When B on Si's site next to Zn on Si's site in diamond cubic Si [Fd-3m] (charge -1, atom: Si with 1 Zn at 2.33 Å and 3 Si at 2.33 to 2.36 Å, 2.3 Å from the defect) is calculated with HSE06 ΔSCF on r2SCAN geometries (remark: such values missed their lab check; one k-point can split like atoms by about 0.3 eV; the frozen core may make Si's shifts 10 to 20% too large), the Si 2p core-level shift relative to the perfect crystal is -0.98 eV.